Relaxed structures from a DFT study of Ge on Ga's site next to interstitial N in GaN (P63mc)

They can include metastable forms, forms that only their symmetry keeps from distorting, and reference structures, such as a clean host or a free molecule. Many lattices were held, and may come from another functional. Learned potentials proposed many of the starting structures, and made any amorphous part.

A supercell with the defect (35 Ga, 1 Ge and 37 N atoms, charge +1, net moment 1 μB), relaxed in r2SCAN:
73
Lattice="-7.9599 2.7574 5.1846 7.9599 -2.7574 5.1846 4.7759 8.2721 5.1846" pbc="T T T"
N -0.083 1.961 1.943
Ga -1.602 0.935 2.584
Ga 1.501 1.182 2.674
N -1.582 0.912 4.537
N 4.774 0.923 4.535
N -3.186 3.669 4.545
N -0.004 3.703 4.55
N 6.378 -1.839 4.552
N 1.591 0.989 4.599
N 3.211 3.708 4.566
Ga 4.777 -0.911 5.159
Ga -3.157 1.838 5.168
Ga 6.364 1.838 5.184
Ga -0.023 1.87 5.204
Ga 3.21 1.865 5.201
Ga -1.597 4.602 5.194
Ga 1.598 4.595 5.202
Ga 4.803 4.623 5.209
Ga 3.206 7.365 5.199
N 6.778 7.047 6.7
N 4.781 -0.905 7.102
N -3.111 1.817 7.118
N 3.199 1.848 7.145
N 0.012 1.851 7.146
N 6.329 1.883 7.131
N 8.025 4.473 7.127
N -4.793 4.583 7.143
N -1.61 4.587 7.144
N 1.588 4.589 7.149
N -0.025 7.329 7.102
N 3.117 7.362 7.142
N 4.763 4.633 7.161
N 5.914 7.634 7.537
Ga 1.605 0.929 7.701
Ga -1.541 0.913 7.792
Ga 4.778 0.922 7.774
Ga 7.919 1.007 7.782
Ga 9.605 3.611 7.797
Ga -3.199 3.653 7.775
Ga -0.008 3.685 7.782
Ga 3.177 3.67 7.789
Ga 6.359 3.702 7.781
Ga 8.161 6.266 7.759
Ga -4.76 6.427 7.801
Ga -1.599 6.42 7.786
Ga 1.545 6.427 7.772
Ga 4.56 6.372 7.952
N 0.044 9.162 9.602
N 1.59 0.882 9.697
N 0.004 3.678 9.729
N 3.176 3.65 9.74
N 6.36 3.678 9.728
N 9.59 3.672 9.741
N -1.592 6.44 9.737
N 1.59 6.425 9.723
N 7.961 6.423 9.678
N -3.095 9.242 9.706
N 4.711 6.393 9.857
Ge -1.475 10.098 10.124
Ga 7.964 4.574 10.345
Ga 6.35 7.364 10.279
Ga 3.191 1.823 10.379
Ga -0.018 1.854 10.378
Ga 1.595 4.587 10.377
Ga 4.765 4.553 10.413
Ga 0.005 7.318 10.365
Ga 3.146 7.362 10.414
N 1.614 4.56 12.327
N 6.385 7.357 12.27
N 4.777 4.577 12.352
N 3.192 7.352 12.353
Ga 7.986 6.414 12.838
Ga 4.797 6.431 12.895

A supercell with the defect (35 Ga, 1 Ge and 37 N atoms, charge +1, net moment 1 μB), relaxed in HSE06:
73
Lattice="-7.9599 2.7574 5.1846 7.9599 -2.7574 5.1846 4.7759 8.2721 5.1846" pbc="T T T"
N -0.079 1.956 1.944
Ga -1.602 0.934 2.584
Ga 1.503 1.178 2.675
N -1.583 0.913 4.539
N 4.773 0.923 4.536
N -3.186 3.669 4.547
N 6.379 -1.839 4.552
N 1.59 0.987 4.599
N -0.004 3.702 4.551
N 3.21 3.708 4.566
Ga 4.777 -0.911 5.159
Ga -3.157 1.839 5.168
Ga 6.364 1.838 5.183
Ga -0.022 1.87 5.204
Ga 3.209 1.864 5.2
Ga -1.596 4.602 5.193
Ga 1.598 4.595 5.201
Ga 4.803 4.622 5.209
Ga 3.205 7.366 5.199
N 6.775 7.05 6.695
N 4.78 -0.906 7.103
N -3.113 1.817 7.12
N 3.198 1.848 7.145
N 0.012 1.85 7.147
N 6.332 1.88 7.132
N 8.024 4.477 7.128
N -4.795 4.585 7.145
N -1.61 4.588 7.144
N 1.588 4.59 7.15
N -0.024 7.331 7.103
N 3.119 7.361 7.144
N 4.763 4.633 7.163
N 5.919 7.631 7.53
Ga 1.605 0.93 7.701
Ga 0.026 9.171 7.655
Ga -1.542 0.913 7.791
Ga 4.778 0.922 7.773
Ga 7.92 1.002 7.781
Ga 9.603 3.613 7.796
Ga -3.199 3.655 7.774
Ga -0.008 3.685 7.782
Ga 3.176 3.669 7.788
Ga 6.359 3.699 7.78
Ga 8.159 6.269 7.757
Ga -4.76 6.43 7.799
Ga -1.599 6.422 7.784
Ga 1.546 6.427 7.771
Ga 4.564 6.373 7.95
N 0.039 9.166 9.604
N 1.593 0.876 9.699
N 0.004 3.677 9.73
N 3.176 3.65 9.741
N 6.361 3.678 9.729
N 9.59 3.672 9.74
N -1.592 6.44 9.738
N 1.589 6.426 9.724
N 7.961 6.423 9.678
N -3.094 9.243 9.707
N 4.713 6.394 9.854
Ge -1.477 10.096 10.122
Ga 7.964 4.575 10.345
Ga 6.351 7.365 10.283
Ga 3.192 1.824 10.38
Ga -0.018 1.853 10.377
Ga 1.595 4.587 10.376
Ga 4.765 4.554 10.411
Ga 0.004 7.318 10.365
Ga 3.146 7.362 10.412
N 1.613 4.562 12.328
N 6.385 7.357 12.275
N 4.777 4.579 12.351
N 3.192 7.352 12.352
Ga 4.796 6.431 12.894

A supercell with the defect (35 Ga, 1 Ge and 37 N atoms, charge +1, net moment 1 μB), relaxed in PBEsol:
73
Lattice="-7.9599 2.7574 5.1846 7.9599 -2.7574 5.1846 4.7759 8.2721 5.1846" pbc="T T T"
N -0.086 1.964 1.943
Ga -1.602 0.936 2.584
Ga 1.496 1.182 2.674
N -1.581 0.912 4.537
N 4.773 0.923 4.535
N -3.186 3.669 4.545
N -0.005 3.704 4.55
N 6.378 -1.838 4.552
N 1.59 0.993 4.599
N 3.21 3.708 4.566
Ga 4.777 -0.912 5.16
Ga -3.156 1.839 5.167
Ga 6.362 1.838 5.184
Ga -0.024 1.872 5.204
Ga 3.21 1.865 5.201
Ga -1.598 4.603 5.194
Ga 1.598 4.594 5.203
Ga 4.802 4.622 5.209
Ga 3.205 7.366 5.199
N 6.788 7.055 6.711
N 4.78 -0.905 7.102
N -3.11 1.818 7.117
N 3.199 1.849 7.144
N 0.011 1.851 7.145
N 6.327 1.883 7.131
N 8.025 4.467 7.126
N -4.795 4.581 7.142
N -1.612 4.587 7.143
N 1.588 4.589 7.149
N -0.026 7.328 7.102
N 3.116 7.364 7.142
N 4.764 4.637 7.161
N 5.923 7.631 7.55
Ga 1.605 0.929 7.698
Ga -1.539 0.913 7.793
Ga 4.777 0.922 7.774
Ga 7.918 1.008 7.782
Ga 9.606 3.608 7.798
Ga -3.201 3.654 7.775
Ga -0.009 3.686 7.783
Ga 3.178 3.671 7.789
Ga 6.357 3.702 7.782
Ga 8.169 6.258 7.758
Ga -4.761 6.425 7.801
Ga -1.6 6.42 7.786
Ga 1.545 6.426 7.772
Ga 4.56 6.377 7.952
N 0.049 9.157 9.602
N 1.59 0.889 9.695
N 0.003 3.679 9.729
N 3.177 3.651 9.739
N 6.359 3.679 9.728
N 9.591 3.671 9.741
N -1.593 6.439 9.737
N 1.59 6.424 9.723
N 7.965 6.42 9.677
N -3.098 9.241 9.707
N 4.708 6.392 9.858
Ge -1.472 10.1 10.124
Ga 7.964 4.573 10.345
Ga 6.351 7.364 10.265
Ga 3.191 1.824 10.38
Ga -0.019 1.855 10.378
Ga 1.595 4.586 10.377
Ga 4.764 4.553 10.414
Ga 0.005 7.314 10.365
Ga 3.144 7.362 10.415
N 1.614 4.558 12.327
N 6.386 7.357 12.266
N 4.776 4.577 12.353
N 3.191 7.352 12.354
Ga 7.985 6.413 12.837
Ga 4.799 6.432 12.893

A supercell with the defect (35 Ga, 1 Ge and 37 N atoms, charge +1, net moment 1 μB), relaxed in RPBE:
73
Lattice="-7.9599 2.7574 5.1846 7.9599 -2.7574 5.1846 4.7759 8.2721 5.1846" pbc="T T T"
N -0.086 1.964 1.94
Ga -1.6 0.934 2.583
Ga 1.5 1.189 2.674
N -1.581 0.911 4.536
N 4.773 0.923 4.535
N -3.186 3.669 4.545
N -0.005 3.705 4.549
N 6.378 -1.838 4.552
N 1.592 0.996 4.602
N 3.212 3.709 4.567
Ga 4.777 -0.912 5.16
Ga -3.158 1.837 5.166
Ga 6.363 1.838 5.184
Ga -0.025 1.873 5.205
Ga 3.213 1.867 5.202
Ga -1.598 4.603 5.194
Ga 1.598 4.593 5.203
Ga 4.803 4.625 5.208
Ga 3.208 7.365 5.198
N 6.777 7.042 6.709
N 4.782 -0.906 7.103
N -3.112 1.818 7.116
N 3.2 1.849 7.146
N 0.011 1.853 7.146
N 6.326 1.884 7.13
N 8.025 4.464 7.126
N -4.792 4.58 7.14
N -1.612 4.587 7.144
N 1.589 4.588 7.15
N -0.027 7.327 7.101
N 3.118 7.363 7.14
N 4.764 4.636 7.159
N 5.93 7.63 7.567
Ga 1.605 0.929 7.696
Ga -1.54 0.913 7.794
Ga 4.778 0.92 7.775
Ga 7.917 1.011 7.782
Ga 9.608 3.605 7.799
Ga -3.201 3.652 7.775
Ga -0.009 3.687 7.783
Ga 3.178 3.67 7.789
Ga 6.356 3.704 7.781
Ga 8.169 6.257 7.763
Ga -4.759 6.424 7.802
Ga -1.599 6.419 7.787
Ga 1.544 6.426 7.771
Ga 4.557 6.371 7.956
N 0.046 9.159 9.599
N 1.588 0.889 9.695
N 0.003 3.68 9.729
N 3.176 3.65 9.739
N 6.359 3.679 9.727
N 9.591 3.671 9.742
N -1.594 6.44 9.738
N 1.589 6.425 9.722
N 7.964 6.42 9.68
N -3.098 9.243 9.704
N 4.707 6.39 9.863
Ge -1.476 10.102 10.121
Ga 7.965 4.572 10.345
Ga 6.349 7.366 10.258
Ga 3.191 1.823 10.378
Ga -0.018 1.855 10.376
Ga 1.596 4.587 10.376
Ga 4.764 4.55 10.416
Ga 0.004 7.318 10.365
Ga 3.142 7.363 10.416
N 1.616 4.555 12.326
N 6.386 7.358 12.261
N 4.777 4.577 12.355
N 3.19 7.353 12.356
Ga 7.984 6.414 12.832
Ga 4.8 6.433 12.89
